cubic NaMoTl2F6 (space group Fm-3m, cubic), +1% biaxial strain in the (111) plane / HSE06 / lattice constant a: 8.743 Å / ρ_calc: 6.380 g cm⁻³ / average nearest-neighbor distance ⟨dNN⟩: 2.283 Å / minimum distance from Na to its nearest neighbors: 2.316 Å / longest Na–X distance (X = first-shell neighbor): 2.316 Å / out-of-plane strain ε⊥ for the (111) orientation: -0.973 % [measured: unstrained NaMoTl2F6 (elpasolite, Fm-3m): a = 8.65 Å (powder diffraction), density 6.45 g/cm³ (powder)]
La6N4SeS (space group C2/m) / PBEsol / V/N: 20 Å3/atom
rhombohedral potassium azide (KN3) (space group R-3m, rhombohedral) / r²SCAN+D3(BJ)-ATM / lowest Γ-point phonon frequency excluding acoustic modes (imaginary reported as negative): 127.0 cm^-1 / one-third of the trace of the high-frequency dielectric tensor: 2.164 / mean long-wavelength refractive index: 1.471 / optical birefringence (extraordinary minus ordinary): 0.364 [measured: KN3 (I4/mcm): electronic permittivity 2.3, size of the birefringence 0.14 (at 589 nm, approximate value)]
orthorhombic LaAg2Au2 (space group Immm, orthorhombic) / r²SCAN+SOC / calculated bandgap energy: 0.0 eV
monoclinic Li3H3I2ClBr3 (space group Cm, monoclinic), +0.5% biaxial strain in the (001) plane / AM05 / V/N: 27 Å3/atom
orthorhombic PtF2Br2 (space group Cmmm, orthorhombic) / LDA / formation enthalpy: -1.2 eV atom⁻¹
tetragonal indium bismuthide (InBi) (space group P4/nmm, tetragonal) / PBEsol / electronic density of states near the Fermi level (within about 0.4 eV): 0.359 states/eV per atom
orthorhombic ordered InAs0.4Sb0.6 (space group Imm2, orthorhombic) / r2SCAN (remark: without LO-TO splitting) / top zone-centre optical mode: 210 cm^-1
Ca2SF2 (space group P-3m1), +3% shear strain between [0001] and [1-100] / r²SCAN+D4 / elastic strain energy: 2.503 meV per atom / shear stress: 1.553 GPa
InAl3AsSb3 (space group R3m) / TASK / electron band mass: 0.14 m_e
orthorhombic bismuth metasilicate (space group Cmc2_1, orthorhombic), +3.6% shear strain between [001] and [010] / r2SCAN / average nearest-neighbor distance ⟨dNN⟩: 1.892 Å / minimum distance from Bi to its nearest neighbors: 2.156 Å / longest Bi–X distance (X = first-shell neighbor): 2.628 Å
orthorhombic La2LiCuZn4 (space group Amm2, orthorhombic) / r2SCAN / V/N: 19 Å3/atom
rhombohedral Ti2SnN (space group R3m, rhombohedral) / r2SCAN / V/N: 14 Å3/atom
trigonal AgLiZnTe2 (space group P3m1, trigonal) / r2SCAN (remark: doubtful) / one-third of the trace of the high-frequency dielectric tensor: 8.790 / mean long-wavelength refractive index: 2.965
trigonal Zn6SSe2Te3 (space group P3m1, trigonal) / r2SCAN (remark: without LO-TO splitting) / top zone-centre optical mode: 312 cm^-1
rhombohedral MgBe3S2Te2 (space group R3m, rhombohedral) / r2SCAN / electron band mass: 0.39 m_e
rhombohedral lithium nitrate (LiNO3) (space group R-3c, rhombohedral) / HSE06+BSE / binding energy of the first direct exciton: 4.553 eV
InAl3P3Bi (space group P3m1), at 3 GPa / PBEsol / V/N: 23 Å3/atom
rhombohedral InGeTe2 (space group R-3m, rhombohedral), +3% biaxial strain in the (0001) plane, other dimensions held / PET-OMAD-S (machine-learned potential) / lowest Γ-point phonon frequency excluding acoustic modes (imaginary reported as negative): 41.56 cm^-1
Mg3ZnO4 (space group Pmmm), -1.2% biaxial strain in the (001) plane / r2SCAN / V/N: 9 Å3/atom
tetragonal CrFe2Pd2 (space group I4/mmm, tetragonal) / HSE06 (remark: doubtful) / formation enthalpy: 0.1 eV atom⁻¹
triclinic Pd2SiGeS8 (space group P-1, triclinic) / HSE06+D3(BJ) / bulk elastic modulus: 55 GPa
monoclinic Cd2Zn2Se3Te (space group C2, monoclinic) / HSE06 / mean Cd–neighbor distance (4 nearest neighbors): 2.701 Å
SrRhGe3 (space group I4mm) / vdW-DF2 / formation enthalpy: -0.5 eV atom⁻¹
trigonal TiSiC2 (space group P3m1, trigonal) / PBEsol (remark: doubtful) / εs: 23
V2Se3Te (space group P-6m2) / rVV10 / ρ_calc: 5.781 g cm⁻³ / average nearest-neighbor distance ⟨dNN⟩: 2.582 Å / lattice constant a: 3.436 Å / c lattice constant: 26.20 Å / V-site bond length averaged over the 6 nearest neighbours: 2.583 Å
Zr4N2TeSe (space group P-6m2) / HSE06 / electronic density of states near the Fermi level (within about 0.2 eV): 0.319 states/eV per atom
cubic LiCu2Si (space group Fm-3m, cubic) / PET-OMat-S (machine-learned potential) / lowest Γ-point phonon frequency excluding acoustic modes (imaginary reported as negative): 130.6 cm^-1
rhombohedral NaCaCdInBr6 (space group R3, rhombohedral) / HSE06 / formation enthalpy: -1.5 eV atom⁻¹
rhombohedral CaCdBr2 (space group R-3m, rhombohedral) / HSE06 / calculated lowest direct bandgap: 2.608 eV / harmonic mean of the directional hole effective masses: 0.710 m_e / c11: 18.89 GPa / c12: 3.78 GPa / c13: 0.26 GPa / c33: 1.84 GPa
Al4PAsSb2 (space group P3m1) / PBEsol / electron band mass: 0.21 m_e
cubic Ba2GaNbO6 (space group Fm-3m, cubic) / PBEsol (remark: without LO-TO splitting) / top zone-centre optical mode: 767 cm^-1